Simulation summary

[r2SCAN+rVV10] Ni adatom on Ag(100): closest Ag separation at the diffusion saddle point (lowest-barrier hop) = 2.47 Å, z_TS − z_top(clean) for the lowest-barrier hop = 1.89 Å, Bader charge in the transition state (TS) of the easiest hop = 0.10 e, magnitude of the Hirshfeld atomic spin population N↑ − N↓ of the adatom at the easiest hop's saddle point = 1.17 μB